## α-quartz SiO2(0001) with 9.7 geminal silanols per nm², etch step (*O)2SiF2 + CH2F2(g) → (*O)SiF3 + *OCH2F (CH2F2 breaking the Si-O back bond), 1.44 nm² cell
HSE06-D3(BJ)//r2SCAN+rVV10 results
calculated electronic gap of the starting thin slab model, counting surface states: 7.41 eV
position of the slab's highest filled level prior to reaction, with the vacuum level set to zero: -9.10 eV
lowest unoccupied level of the slab relative to the vacuum level before reaction: -1.69 eV
calculated electronic band gap of the thin slab in the transition structure, with surface states included: 3.98 eV
calculated thin-slab band gap including surface states with the products adsorbed: 7.45 eV

## hydrogen interstitial in melt-quenched amorphous InGaZnO₄ (270 K/ps), charge -1, H bonded to an O whose neighbours are Zn at 2.04 Å, Zn at 2.08 Å, Ga at 2.17 Å, next O at 2.11 Å from the H
r²SCAN results
remark: a learned potential made the glass; this method's wavenumbers just missed their lab check
O-H stretching frequency in the harmonic approximation: 3485 cm-1
interatomic distance of the O–H bond: 0.979 angstrom
Bader atomic charge of H: 0.59 e